formula, functional, binding energy [meV/Å²], spacing [Å], interface dipole [eV]
monolayer SiH stacked on monolayer PdSe₂, r2SCAN+rVV10, 8.67, 2.584, -0.043